Relaxed structures from a DFT study of Os on Ti's site in SrTiO3 (I4/mcm)

They can include metastable forms and reference structures, such as a clean host or a free molecule. Learned potentials proposed many of the starting structures, and made any amorphous part.

A periodic cell (O78OsSr26Ti25, charge -2), relaxed in HSE06:
130
Lattice="11.0356 -5.5178 0 8.2767 8.2767 3.913 -2.7588 2.759 11.7386" pbc="T T T"
Sr 2.781 0.001 1.939
Sr 8.297 -0.008 1.948
Sr 5.532 2.761 1.94
Sr 11.053 -2.752 1.96
O 8.258 -2.714 1.962
O 5.487 -0.036 1.975
O 11.016 -0.04 1.966
O 2.754 2.808 1.975
O 9.544 -4.23 3.902
Ti 8.307 -2.764 3.936
O 9.725 -1.479 3.935
O 6.954 -1.292 3.946
O 12.477 -1.301 3.942
Ti 5.557 0.013 3.904
Ti 11.054 0.023 3.898
O 4.022 1.286 3.896
O 9.546 1.272 3.902
O 15.072 1.281 3.896
O 6.789 1.449 3.894
O 1.281 1.467 3.916
O 12.307 1.453 3.885
Ti 2.791 2.773 3.887
Ti 8.296 2.786 3.879
Ti 13.801 2.799 3.89
O 15.235 4.052 3.945
Ti 5.538 5.566 3.892
Ti 11.013 5.558 3.881
O 9.634 6.768 3.896
O 6.773 6.917 3.902
Os 8.275 8.276 3.916
O 4.203 -1.481 3.957
O 4.202 4.034 3.958
O 9.732 4.024 3.965
O 6.972 4.19 3.959
O 12.502 4.197 3.952
O 8.258 -2.791 5.849
Sr 5.541 2.763 5.849
Sr 8.291 5.525 5.849
Sr 11.045 -2.758 5.859
Sr 2.778 0.009 5.854
Sr 8.295 -0.007 5.863
O 11.029 0.04 5.868
Sr 13.804 0.009 5.85
O 5.491 0.051 5.874
O 2.74 2.732 5.895
O 8.254 2.713 5.892
O 13.793 2.707 5.877
Sr 11.062 2.759 5.857
Sr 16.553 2.774 5.867
O 5.497 5.539 5.901
O 11.04 5.535 5.899
Sr 13.818 5.527 5.852
O 8.281 8.239 5.944
O 6.786 -1.45 7.787
O 9.563 -1.274 7.784
Ti 5.552 -0.006 7.827
Ti 11.054 -0.025 7.817
O 12.494 1.29 7.838
Ti 2.801 2.763 7.798
Ti 8.315 2.764 7.796
Ti 13.81 2.756 7.811
O 6.782 4.047 7.817
O 12.313 4.036 7.815
O 1.264 4.052 7.812
O 4.019 4.228 7.827
O 9.541 4.221 7.805
O 15.067 4.218 7.788
Ti 5.552 5.525 7.795
Ti 11.071 5.532 7.793
Ti 8.308 8.284 7.773
Ti 8.284 -2.773 7.876
O 1.45 1.294 7.878
O 6.964 1.291 7.869
O 4.2 1.482 7.853
O 9.722 1.475 7.861
O 15.253 1.467 7.866
O 6.964 6.791 7.875
O 9.74 6.964 7.879
O 8.271 -2.724 9.711
Sr 2.772 0.002 9.775
O 5.487 -0.025 9.769
Sr 8.299 -0.006 9.776
O 11.036 -0.013 9.77
Sr 0.015 2.748 9.772
Sr 11.057 2.746 9.774
O 2.741 2.806 9.802
Sr 5.538 2.75 9.772
O 8.266 2.805 9.798
O 13.784 2.791 9.782
Sr 2.766 5.518 9.775
O 5.498 5.476 9.81
Sr 8.306 5.521 9.766
O 11.029 5.456 9.803
Sr 13.821 5.505 9.777
Sr 5.53 8.285 9.783
O 8.273 8.301 9.809
Ti 11.029 -0.055 11.725
Ti 5.573 -0.016 11.747
O 4.043 1.319 11.72
O 9.566 1.328 11.722
O 1.31 1.456 11.726
O 6.807 1.487 11.712
O 12.334 1.485 11.711
Ti 2.791 2.741 11.717
Ti 8.308 2.746 11.717
Ti 13.792 2.728 11.728
O 15.246 4.055 11.748
Ti 5.55 5.508 11.702
Ti 11.06 5.519 11.706
O 4.049 6.823 11.728
O 9.567 6.809 11.716
O 6.795 6.985 11.734
O 12.311 6.987 11.718
Ti 8.303 8.283 11.701
O 9.778 -1.399 11.754
O 6.922 -1.251 11.756
O 4.222 4.059 11.795
O 9.73 4.065 11.786
O 1.47 4.237 11.773
O 6.975 4.246 11.779
O 12.498 4.236 11.78
O 6.984 9.739 11.754
O 13.785 2.711 13.696
Sr 11.049 2.763 13.679
Sr 8.3 5.531 13.672
Sr 13.8 5.523 13.688
O 5.51 5.559 13.722
O 11.037 5.55 13.709
O 8.278 8.217 13.703
Sr 5.52 8.283 13.671

A periodic cell (O78OsSr26Ti25, charge -1, net moment 1 μB), relaxed in HSE06:
130
Lattice="11.0356 -5.5178 0 8.2767 8.2767 3.913 -2.7588 2.759 11.7386" pbc="T T T"
Sr 2.794 0.001 1.937
Sr 8.312 -0.004 1.943
Sr 5.541 2.761 1.931
O 8.251 -2.709 1.968
Sr 11.06 -2.745 1.957
O 5.476 -0.055 1.981
O 11.004 -0.057 1.977
O 2.749 2.822 1.985
O 9.555 -4.215 3.898
Ti 8.326 -2.764 3.927
Ti 5.573 0.008 3.892
Ti 11.081 0.012 3.884
O 4.029 1.309 3.894
O 9.548 1.301 3.899
O 15.082 1.298 3.895
O 12.314 1.447 3.883
O 1.29 1.462 3.915
O 6.79 1.451 3.889
Ti 2.797 2.754 3.876
Ti 8.321 2.77 3.869
Ti 13.824 2.788 3.874
Ti 5.541 5.529 3.877
Ti 11.051 5.551 3.87
O 9.6 6.782 3.886
O 6.783 6.945 3.886
Os 8.273 8.275 3.916
O 4.184 -1.465 3.976
O 9.705 -1.461 3.955
O 6.939 -1.297 3.958
O 12.461 -1.302 3.959
O 9.711 4.048 3.977
O 4.193 4.062 3.975
O 15.232 4.052 3.961
O 6.952 4.213 3.971
O 12.479 4.201 3.964
Sr 2.792 0.01 5.846
Sr 13.817 0.007 5.843
Sr 5.551 2.76 5.843
Sr 11.075 2.761 5.845
Sr 8.305 5.511 5.848
Sr 13.827 5.525 5.85
O 8.247 -2.808 5.855
Sr 11.052 -2.756 5.858
Sr 8.309 -0.008 5.856
O 5.486 0.064 5.883
O 11.023 0.056 5.877
O 2.737 2.723 5.9
O 8.243 2.709 5.897
O 13.783 2.699 5.886
Sr 16.554 2.77 5.868
O 11.031 5.55 5.903
O 5.496 5.562 5.906
O 8.28 8.225 5.949
O 6.789 -1.445 7.779
O 9.566 -1.297 7.771
Ti 5.569 0.004 7.813
Ti 11.073 -0.013 7.798
Ti 2.813 2.77 7.787
Ti 8.328 2.768 7.785
Ti 13.827 2.762 7.795
O 1.271 4.061 7.811
O 6.79 4.062 7.816
O 12.317 4.053 7.812
O 4.028 4.214 7.822
O 9.547 4.207 7.805
O 15.071 4.204 7.792
Ti 5.563 5.525 7.787
Ti 11.084 5.53 7.785
Ti 8.32 8.277 7.78
Ti 8.305 -2.758 7.863
O 1.428 1.299 7.886
O 6.942 1.3 7.884
O 12.469 1.299 7.856
O 4.179 1.463 7.87
O 9.699 1.458 7.873
O 15.23 1.455 7.882
O 6.946 6.81 7.895
O 9.721 6.957 7.896
O 8.269 -2.712 9.707
Sr 2.786 0.008 9.762
O 5.477 -0.046 9.78
Sr 8.309 0.005 9.763
O 11.023 -0.031 9.781
Sr 11.072 2.749 9.761
Sr 0.023 2.76 9.762
O 2.733 2.809 9.812
Sr 5.551 2.757 9.762
O 8.256 2.806 9.809
O 13.768 2.796 9.794
O 11.017 5.44 9.811
Sr 2.776 5.527 9.763
O 5.487 5.457 9.816
Sr 8.314 5.524 9.758
Sr 13.834 5.511 9.767
Sr 5.543 8.293 9.774
O 8.27 8.313 9.809
Ti 5.567 0.01 11.734
Ti 11.053 -0.028 11.709
O 4.037 1.305 11.718
O 9.552 1.307 11.725
O 1.283 1.443 11.72
O 6.793 1.453 11.712
O 12.316 1.452 11.708
Ti 13.818 2.744 11.71
Ti 2.81 2.762 11.707
Ti 8.327 2.763 11.705
Ti 5.566 5.524 11.693
Ti 11.078 5.531 11.691
O 4.04 6.82 11.724
O 9.563 6.81 11.712
O 6.794 6.961 11.723
O 12.312 6.964 11.711
Ti 8.322 8.291 11.697
O 9.752 -1.424 11.772
O 6.937 -1.276 11.768
O 4.188 4.053 11.809
O 9.701 4.056 11.802
O 15.217 4.054 11.761
O 1.434 4.216 11.788
O 6.944 4.214 11.796
O 12.467 4.211 11.797
O 6.958 9.716 11.759
O 13.77 2.694 13.704
Sr 11.066 2.762 13.668
Sr 8.312 5.529 13.666
Sr 13.804 5.525 13.668
O 5.498 5.573 13.726
O 11.026 5.563 13.718
O 8.268 8.201 13.706
Sr 5.536 8.277 13.663

A periodic cell (O78OsSr26Ti25, net moment 2 μB), relaxed in HSE06:
130
Lattice="11.0356 -5.5178 0 8.2767 8.2767 3.913 -2.7588 2.759 11.7386" pbc="T T T"
Sr 2.798 -0.003 1.945
Sr 8.313 0 1.944
Sr 5.545 2.759 1.933
O 8.259 -2.718 1.99
Sr 11.059 -2.74 1.956
O 5.492 -0.079 1.996
O 11.012 -0.071 1.994
O 2.751 2.825 2.001
O 9.573 -4.204 3.899
Ti 8.331 -2.766 3.903
Ti 5.575 0 3.876
Ti 11.093 0.003 3.884
O 4.05 1.317 3.899
O 9.563 1.317 3.901
O 15.076 1.308 3.896
O 1.3 1.442 3.918
O 6.807 1.428 3.901
O 12.32 1.44 3.898
Ti 2.803 2.747 3.873
Ti 13.857 2.746 3.875
Ti 8.333 2.756 3.872
Ti 5.556 5.499 3.877
Ti 11.102 5.504 3.88
O 9.56 6.835 3.887
O 6.781 6.932 3.885
Os 8.271 8.271 3.926
O 4.161 -1.446 3.992
O 9.687 -1.449 3.981
O 6.923 -1.327 3.985
O 12.448 -1.319 3.987
O 4.176 4.073 3.999
O 9.686 4.072 3.995
O 15.219 4.054 3.987
O 6.926 4.195 3.993
O 12.446 4.207 3.992
Sr 2.799 -0.002 5.849
Sr 5.554 2.753 5.845
O 8.254 -2.827 5.893
Sr 11.06 -2.757 5.859
Sr 8.317 -0.015 5.851
Sr 13.824 -0.007 5.853
O 5.486 0.061 5.907
O 11.017 0.061 5.896
O 2.743 2.697 5.916
O 8.247 2.694 5.91
Sr 11.078 2.745 5.853
O 13.778 2.694 5.901
Sr 16.559 2.764 5.875
Sr 8.312 5.49 5.862
Sr 13.834 5.514 5.861
O 5.486 5.573 5.915
O 10.998 5.581 5.907
O 8.274 8.21 5.931
Ti 8.319 -2.765 7.829
O 6.808 -1.438 7.797
O 9.581 -1.323 7.784
Ti 5.571 -0.001 7.789
Ti 11.079 -0.015 7.795
Ti 13.838 2.75 7.795
Ti 2.814 2.762 7.785
Ti 8.331 2.756 7.787
O 1.294 4.076 7.816
O 6.809 4.079 7.816
O 12.326 4.081 7.805
O 4.049 4.184 7.83
O 9.563 4.188 7.817
O 15.088 4.182 7.811
Ti 5.57 5.517 7.787
Ti 11.091 5.516 7.79
Ti 8.327 8.272 7.811
O 1.401 1.313 7.906
O 6.92 1.314 7.907
O 12.444 1.319 7.878
O 4.161 1.428 7.911
O 9.68 1.433 7.9
O 15.202 1.433 7.904
O 6.923 6.83 7.912
O 9.683 6.952 7.911
O 8.258 -2.695 9.754
O 5.502 -0.081 9.823
O 11.03 -0.051 9.8
Sr 2.792 0.001 9.753
Sr 8.303 0.002 9.759
Sr 11.073 2.746 9.761
Sr 0.018 2.756 9.764
O 2.733 2.806 9.83
Sr 5.548 2.765 9.755
O 8.249 2.81 9.825
O 13.756 2.806 9.81
O 5.491 5.442 9.827
O 11.01 5.444 9.821
Sr 2.776 5.527 9.758
Sr 8.314 5.515 9.762
Sr 13.841 5.506 9.765
Sr 5.544 8.285 9.772
O 8.256 8.331 9.816
Ti 5.52 0.045 11.71
Ti 11.046 -0.011 11.701
O 4.063 1.291 11.725
O 9.575 1.317 11.729
O 1.288 1.43 11.732
O 6.812 1.421 11.73
O 12.328 1.426 11.715
Ti 13.828 2.741 11.707
Ti 2.782 2.791 11.7
Ti 8.321 2.767 11.703
Ti 5.566 5.52 11.695
Ti 11.087 5.518 11.697
O 4.051 6.826 11.724
O 9.568 6.835 11.724
O 6.808 6.942 11.728
O 12.328 6.942 11.73
Ti 8.33 8.278 11.707
O 9.745 -1.419 11.795
O 6.96 -1.333 11.811
O 4.178 4.052 11.824
O 9.68 4.072 11.817
O 15.193 4.063 11.787
O 1.435 4.191 11.816
O 6.928 4.188 11.819
O 12.439 4.19 11.818
O 6.925 9.701 11.801
Sr 11.068 2.749 13.664
O 13.761 2.674 13.72
Sr 8.315 5.512 13.668
Sr 13.815 5.515 13.659
O 5.491 5.577 13.737
O 11.009 5.578 13.735
O 8.25 8.206 13.733
Sr 5.544 8.266 13.665

A periodic cell (O78OsSr26Ti25, charge +1, net moment 3 μB), relaxed in HSE06:
130
Lattice="11.0356 -5.5178 0 8.2767 8.2767 3.913 -2.7588 2.759 11.7386" pbc="T T T"
Sr 11.051 -2.736 1.948
Sr 8.303 0.012 1.929
Sr 5.546 2.749 1.923
O 8.252 -2.704 1.994
O 5.483 -0.075 1.994
O 10.995 -0.068 1.996
Sr 2.796 -0.007 1.95
O 2.744 2.82 1.998
O 9.577 -4.187 3.89
Ti 8.327 -2.759 3.86
Ti 5.572 -0.001 3.867
Ti 11.085 0.003 3.87
O 4.055 1.337 3.905
O 9.571 1.33 3.907
O 15.091 1.332 3.903
O 1.3 1.423 3.88
O 6.811 1.419 3.898
O 12.329 1.422 3.898
Ti 2.782 2.731 3.864
Ti 13.852 2.748 3.869
Ti 8.33 2.757 3.866
Ti 5.519 5.459 3.867
Ti 11.099 5.501 3.889
O 9.563 6.842 3.886
O 6.819 6.957 3.875
Os 8.262 8.272 3.926
O 4.137 -1.429 3.988
O 9.665 -1.436 3.998
O 6.904 -1.34 3.988
O 12.429 -1.333 3.981
O 4.163 4.097 4.003
O 9.666 4.084 3.989
O 15.191 4.076 3.997
O 6.908 4.192 3.984
O 12.421 4.191 3.982
Sr 8.31 0.001 5.837
Sr 13.814 -0.006 5.845
Sr 5.547 2.742 5.844
Sr 11.067 2.751 5.845
Sr 13.822 5.519 5.849
O 8.238 -2.836 5.913
Sr 11.065 -2.751 5.852
Sr 2.797 -0.007 5.857
O 5.486 0.053 5.907
O 11.014 0.057 5.91
O 2.716 2.693 5.906
O 8.237 2.696 5.908
O 13.753 2.693 5.907
Sr 16.548 2.757 5.867
Sr 8.302 5.485 5.864
O 5.5 5.59 5.905
O 11 5.575 5.899
O 8.239 8.191 5.881
Ti 8.322 -2.754 7.766
O 6.815 -1.43 7.816
O 9.574 -1.348 7.803
Ti 5.566 -0.001 7.779
Ti 11.082 0 7.783
Ti 2.806 2.761 7.776
Ti 8.325 2.756 7.78
Ti 13.839 2.759 7.782
O 1.299 4.092 7.824
O 6.816 4.097 7.816
O 12.331 4.096 7.814
O 4.059 4.174 7.804
O 9.571 4.175 7.813
O 15.092 4.173 7.809
Ti 5.562 5.514 7.777
Ti 11.085 5.516 7.788
O 1.377 1.326 7.899
O 6.897 1.329 7.905
O 12.416 1.331 7.913
O 4.138 1.415 7.897
O 9.657 1.417 7.898
O 15.178 1.422 7.895
O 6.906 6.853 7.904
O 9.658 6.945 7.891
Ti 8.313 8.265 7.863
Sr 8.293 0.015 9.748
Sr 5.539 2.77 9.746
Sr 11.062 2.765 9.748
Sr 2.786 5.527 9.746
Sr 13.823 5.521 9.748
O 8.26 -2.686 9.825
O 5.483 -0.076 9.823
O 10.988 -0.076 9.825
Sr 2.785 0.005 9.751
Sr 0.02 2.764 9.757
O 2.733 2.808 9.821
O 8.248 2.807 9.822
O 13.768 2.819 9.823
O 5.474 5.45 9.817
Sr 8.303 5.508 9.765
O 10.996 5.451 9.816
Sr 5.54 8.275 9.759
O 8.253 8.342 9.791
Ti 11.073 0.033 11.691
Ti 5.508 0.052 11.689
O 4.067 1.31 11.726
O 9.573 1.318 11.738
O 1.294 1.412 11.721
O 6.813 1.411 11.725
O 12.325 1.405 11.714
Ti 2.773 2.795 11.69
Ti 8.311 2.767 11.693
Ti 13.845 2.769 11.694
Ti 5.56 5.524 11.688
Ti 11.079 5.518 11.693
O 4.051 6.845 11.732
O 6.813 6.932 11.709
O 9.569 6.851 11.716
O 12.332 6.927 11.727
Ti 8.322 8.28 11.74
O 9.677 -1.454 11.836
O 6.933 -1.341 11.816
O 4.148 4.073 11.817
O 9.659 4.082 11.817
O 15.175 4.084 11.831
O 1.397 4.171 11.811
O 6.905 4.176 11.807
O 12.415 4.173 11.812
O 6.899 9.689 11.805
O 13.747 2.684 13.736
Sr 11.051 2.76 13.663
Sr 8.307 5.509 13.667
Sr 13.798 5.52 13.653
O 5.491 5.573 13.731
O 11.004 5.577 13.733
O 8.24 8.202 13.717
Sr 5.54 8.259 13.664

A periodic cell (O78OsSr26Ti25, charge +2, net moment 2 μB), relaxed in HSE06:
130
Lattice="11.0356 -5.5178 0 8.2767 8.2767 3.913 -2.7588 2.759 11.7386" pbc="T T T"
Sr 8.291 0.02 1.927
Sr 5.537 2.742 1.917
O 8.256 -2.732 1.983
Sr 11.027 -2.721 1.961
O 5.479 -0.057 1.985
Sr 2.798 -0.019 1.968
O 10.994 -0.049 1.991
O 2.733 2.795 1.985
O 9.584 -4.174 3.902
Ti 8.32 -2.761 3.854
Ti 5.565 -0.002 3.86
Ti 11.081 0 3.865
O 4.058 1.345 3.907
O 15.116 1.341 3.912
O 1.306 1.425 3.889
O 6.814 1.43 3.901
O 9.583 1.354 3.913
O 12.346 1.422 3.903
Ti 2.743 2.696 3.853
Ti 13.86 2.73 3.862
Ti 8.325 2.755 3.858
Os 19.289 2.754 3.919
Ti 5.475 5.415 3.861
Ti 11.118 5.466 3.883
O 9.509 6.886 3.893
O 6.859 7.005 3.878
O 4.129 -1.42 3.964
O 9.66 -1.422 3.975
O 6.899 -1.337 3.962
O 12.428 -1.331 3.96
O 4.168 4.103 3.978
O 9.661 4.113 3.967
O 15.218 4.064 3.98
O 6.92 4.224 3.962
O 12.435 4.201 3.96
Sr 11.051 -2.755 5.845
Sr 2.786 -0.015 5.85
Sr 8.306 0.002 5.827
Sr 13.796 -0.013 5.845
Sr 5.537 2.726 5.842
Sr 11.061 2.74 5.843
O 8.233 -2.811 5.903
O 5.482 0.037 5.898
O 11.014 0.045 5.902
O 2.719 2.716 5.896
O 8.234 2.722 5.899
O 13.751 2.714 5.899
Sr 16.528 2.754 5.884
Sr 8.289 5.466 5.878
Sr 13.814 5.518 5.86
O 5.509 5.584 5.894
O 10.987 5.565 5.886
O 8.233 8.209 5.88
Ti 8.319 -2.747 7.752
O 6.819 -1.423 7.818
O 9.58 -1.354 7.802
Ti 5.559 -0.003 7.77
Ti 11.075 0 7.777
Ti 2.794 2.754 7.763
Ti 8.316 2.753 7.77
Ti 13.83 2.759 7.776
O 1.305 4.101 7.827
O 6.821 4.11 7.823
O 12.333 4.107 7.814
O 4.067 4.172 7.805
O 9.574 4.171 7.823
O 15.096 4.171 7.814
Ti 5.543 5.501 7.766
Ti 11.074 5.513 7.779
O 1.369 1.332 7.876
O 6.884 1.339 7.881
O 12.405 1.34 7.898
O 4.128 1.411 7.88
O 9.646 1.411 7.875
O 15.169 1.419 7.874
O 6.898 6.867 7.893
O 9.65 6.943 7.872
Ti 8.286 8.241 7.861
Sr 2.772 0.003 9.725
Sr 8.277 0.031 9.723
Sr 0.023 2.764 9.724
Sr 5.524 2.776 9.733
Sr 11.051 2.78 9.731
Sr 2.78 5.534 9.729
Sr 13.816 5.526 9.736
O 8.26 -2.701 9.815
O 5.484 -0.067 9.818
O 10.975 -0.068 9.822
O 2.724 2.792 9.815
O 8.242 2.779 9.817
O 13.764 2.803 9.816
O 5.467 5.464 9.811
Sr 8.29 5.504 9.76
O 10.991 5.47 9.809
Sr 5.529 8.277 9.752
O 8.254 8.321 9.785
Ti 5.451 0.081 11.683
Ti 11.073 0.078 11.684
O 4.051 1.301 11.727
O 9.561 1.286 11.747
O 1.255 1.426 11.727
O 6.816 1.379 11.737
O 12.322 1.404 11.718
Ti 2.732 2.818 11.681
Ti 8.286 2.772 11.684
Ti 13.844 2.79 11.686
Ti 5.538 5.529 11.676
Ti 11.069 5.52 11.683
O 4.053 6.848 11.738
O 6.816 6.917 11.713
O 9.569 6.851 11.732
O 12.332 6.92 11.73
Ti 8.309 8.278 11.732
O 9.624 -1.497 11.819
O 6.971 -1.388 11.795
O 4.123 4.078 11.799
O 9.651 4.069 11.795
O 15.169 4.091 11.806
O 1.363 4.159 11.795
O 6.888 4.15 11.785
O 12.407 4.166 11.791
O 6.889 9.68 11.779
Sr 13.779 5.524 13.63
Sr 5.527 8.242 13.64
O 13.751 2.712 13.729
Sr 11.032 2.766 13.656
Sr 8.297 5.498 13.652
O 5.489 5.556 13.724
O 11.008 5.555 13.729
O 8.227 8.229 13.713

A periodic cell (O78OsSr26Ti25, charge +3, net moment 1 μB), relaxed in HSE06:
130
Lattice="11.0356 -5.5178 0 8.2767 8.2767 3.913 -2.7588 2.759 11.7386" pbc="T T T"
Sr 8.292 0.03 1.911
Sr 5.548 2.737 1.906
O 8.25 -2.722 1.966
Sr 11.015 -2.692 1.963
Sr 2.823 -0.032 1.978
O 5.489 -0.046 1.97
O 10.999 -0.033 1.979
O 2.719 2.781 1.957
Ti 8.32 -2.755 3.824
Ti 5.571 0 3.848
O 1.308 1.413 3.844
Ti 2.726 2.679 3.839
Ti 8.328 2.76 3.848
O 9.599 -4.161 3.863
O 4.123 -1.408 3.938
O 12.419 -1.34 3.941
Ti 11.081 0.003 3.855
O 4.065 1.356 3.893
O 6.824 1.429 3.895
O 9.597 1.37 3.905
O 12.364 1.411 3.902
O 15.141 1.363 3.902
Ti 13.861 2.732 3.856
O 4.156 4.109 3.947
O 9.657 4.129 3.939
O 6.919 4.231 3.945
O 12.428 4.192 3.946
Ti 5.446 5.391 3.857
Ti 11.124 5.464 3.898
O 9.525 6.898 3.86
O 6.912 7.044 3.872
O 9.654 -1.408 3.956
O 6.896 -1.341 3.951
O 15.209 4.083 3.961
Sr 11.057 -2.745 5.837
Sr 8.309 0.015 5.81
Sr 13.784 -0.01 5.837
Sr 5.539 2.717 5.832
Sr 11.062 2.74 5.838
Sr 13.817 5.524 5.849
O 8.242 8.205 5.797
O 8.248 -2.81 5.885
Sr 2.792 -0.02 5.851
O 5.482 0.031 5.884
O 11.01 0.038 5.899
O 2.711 2.715 5.871
O 8.243 2.735 5.884
O 13.754 2.721 5.89
Sr 16.504 2.768 5.891
Sr 8.298 5.45 5.885
O 5.524 5.604 5.863
O 10.989 5.562 5.864
Ti 8.32 -2.748 7.702
Ti 2.794 2.748 7.745
Ti 5.537 5.496 7.748
O 6.835 -1.412 7.813
O 9.585 -1.367 7.822
Ti 5.563 -0.003 7.755
Ti 11.075 0.002 7.773
Ti 8.319 2.755 7.758
Ti 13.829 2.764 7.768
O 1.318 4.116 7.816
O 6.833 4.129 7.805
O 12.343 4.121 7.805
O 4.083 4.172 7.772
O 9.587 4.167 7.813
O 15.11 4.168 7.802
Ti 11.074 5.517 7.782
O 6.897 6.892 7.844
O 9.642 6.941 7.842
O 1.363 1.346 7.854
O 4.122 1.409 7.857
O 6.877 1.355 7.857
O 9.639 1.406 7.863
O 12.395 1.352 7.902
O 15.163 1.417 7.856
Ti 8.274 8.238 7.913
Sr 2.778 0.006 9.721
Sr 8.27 0.064 9.697
Sr 0.055 2.763 9.7
Sr 5.524 2.779 9.716
Sr 11.053 2.79 9.72
Sr 2.791 5.535 9.712
Sr 13.809 5.533 9.717
Sr 5.522 8.266 9.74
O 5.49 -0.053 9.802
O 10.961 -0.077 9.828
O 2.727 2.797 9.794
O 8.241 2.778 9.801
O 13.782 2.82 9.812
O 5.477 5.483 9.786
Sr 8.289 5.494 9.758
O 10.996 5.484 9.789
O 8.248 8.328 9.76
O 8.255 -2.689 9.863
Ti 5.451 0.09 11.665
Ti 11.102 0.103 11.684
O 4.064 1.323 11.71
O 9.57 1.293 11.738
O 1.271 1.418 11.711
O 6.827 1.379 11.729
O 12.344 1.409 11.715
Ti 2.735 2.821 11.665
Ti 8.288 2.77 11.671
Ti 13.859 2.805 11.68
Ti 5.544 5.526 11.661
Ti 11.067 5.52 11.674
O 4.071 6.873 11.73
O 6.83 6.916 11.698
O 9.578 6.865 11.71
O 12.343 6.915 11.725
O 9.578 -1.521 11.804
O 6.965 -1.383 11.787
O 1.346 4.149 11.781
O 4.112 4.102 11.77
O 6.88 4.149 11.763
O 9.646 4.082 11.772
O 15.173 4.123 11.82
O 12.402 4.166 11.774
Ti 8.308 8.273 11.77
O 6.88 9.678 11.779
Sr 11.024 2.777 13.648
Sr 8.3 5.492 13.649
Sr 13.745 5.541 13.603
Sr 5.533 8.212 13.623
O 13.772 2.748 13.727
O 5.491 5.553 13.707
O 11.005 5.553 13.716
O 8.241 8.231 13.689
Os 16.531 5.517 15.645

A periodic cell (O78OsSr26Ti25, charge +4), relaxed in HSE06:
130
Lattice="11.0356 -5.5178 0 8.2767 8.2767 3.913 -2.7588 2.759 11.7386" pbc="T T T"
Sr 11.115 -2.755 1.853
Sr 2.751 -0.027 1.898
Sr 8.268 0.085 1.858
Sr 5.493 2.758 1.884
O 5.588 -0.025 1.997
O 11.055 0.001 2.008
O 2.711 2.783 1.977
O 8.174 -2.748 2.1
Ti 5.395 0.08 3.85
Ti 2.671 2.779 3.848
Ti 5.487 5.468 3.845
O 9.617 -3.975 3.854
Os 8.272 -2.747 3.917
O 9.508 -1.402 3.859
O 4.136 -1.334 3.916
Ti 11.115 0.117 3.876
O 1.386 1.38 3.948
O 4.17 1.422 3.878
O 9.675 1.392 3.916
O 15.187 1.431 3.906
Ti 8.238 2.726 3.855
Ti 13.854 2.799 3.861
O 6.85 4.105 3.945
O 4.09 4.195 3.896
O 9.623 4.176 3.907
O 15.144 4.192 3.91
Ti 11.012 5.467 3.86
O 9.655 6.949 3.903
O 6.935 -1.501 3.99
O 12.339 -1.42 3.964
O 6.949 1.318 3.964
O 12.434 1.359 3.992
O 12.369 4.134 3.954
O 6.919 6.897 3.957
Ti 8.259 8.219 3.977
O 8.366 -2.738 5.746
Sr 13.815 -0.039 5.842
Sr 16.545 2.648 5.8
Sr 5.503 2.766 5.841
Sr 11.004 2.758 5.832
Sr 8.266 5.454 5.835
Sr 13.695 5.518 5.773
Sr 11.121 -2.785 5.929
Sr 2.747 -0.022 5.866
O 5.49 0.01 5.871
O 10.944 -0.039 5.87
Sr 8.27 0.089 5.906
O 2.801 2.768 5.888
O 8.309 2.782 5.9
O 13.862 2.833 5.909
O 5.486 5.536 5.889
O 10.999 5.539 5.898
O 8.308 8.318 5.887
O 6.933 -1.337 7.739
Ti 5.521 -0.037 7.727
O 9.664 -1.389 7.85
Ti 11 -0.087 7.769
O 1.366 1.428 7.819
O 6.875 1.434 7.81
O 12.38 1.428 7.765
Ti 13.723 2.635 7.775
Ti 2.772 2.708 7.771
Ti 8.277 2.723 7.78
O 1.396 4.185 7.804
O 6.938 4.22 7.829
O 12.487 4.215 7.823
Ti 11.069 5.439 7.781
Ti 5.52 5.476 7.772
O 6.853 7.013 7.811
Ti 8.346 8.16 7.834
O 4.129 1.381 7.865
O 9.624 1.375 7.865
O 15.148 1.409 7.864
O 9.712 4.126 7.882
O 4.17 4.153 7.864
O 15.312 4.196 7.907
O 9.621 6.891 7.877
Ti 8.25 -2.807 7.961
Sr 2.739 -0.013 9.718
Sr 5.521 2.757 9.72
Sr 2.757 5.456 9.749
O 8.193 -2.73 9.782
O 5.594 0.002 9.795
Sr 8.301 -0.004 9.751
O 11.075 0.017 9.788
Sr 0.016 2.716 9.777
Sr 11.011 2.711 9.762
O 2.736 2.776 9.808
O 8.222 2.766 9.824
O 13.758 2.793 9.779
O 5.549 5.546 9.806
Sr 8.277 5.46 9.774
O 11.062 5.542 9.814
Sr 13.695 5.491 9.834
Sr 5.509 8.165 9.835
O 8.209 8.346 9.773
Ti 5.552 -0.005 11.591
O 9.632 -1.335 11.705
Ti 11.036 -0.062 11.667
O 4.162 1.401 11.741
O 9.658 1.418 11.731
Ti 2.762 2.702 11.675
Ti 8.289 2.732 11.694
Ti 13.778 2.702 11.67
O 4.122 4.178 11.738
O 15.161 4.204 11.663
Ti 5.508 5.467 11.678
Ti 11.027 5.481 11.69
O 4.146 6.946 11.731
O 9.652 6.952 11.714
Ti 8.258 8.236 11.711
O 6.848 -1.367 11.837
O 1.392 1.382 11.773
O 6.889 1.368 11.841
O 12.43 1.396 11.763
O 1.361 4.14 11.792
O 6.872 4.149 11.786
O 9.625 4.176 11.751
O 12.387 4.157 11.779
O 6.907 6.92 11.769
O 12.437 6.907 11.783
O 6.861 9.686 11.753
Sr 11.049 2.755 13.628
Sr 8.267 5.526 13.642
O 13.833 2.793 13.709
O 5.481 5.528 13.725
O 10.986 5.547 13.732
Sr 13.769 5.473 13.664
Sr 5.498 8.221 13.688
O 8.288 8.304 13.706
